DFT results

Pd₂Be in No. 139 by DFT-r2SCAN => formation energy from the elements -0.50 eV per atom
Zr3SnC in Pm-3m by r²SCAN+rVV10 => formation energy from the elements -0.64 eV per atom
dihafnium sulfide (Hf₂S) in No. 194 by DFT-r2SCAN => formation energy from the elements -1.18 eV per atom
InAsTe₃ in No. 14 by r²SCAN+rVV10 => formation energy from the elements -0.09 eV per atom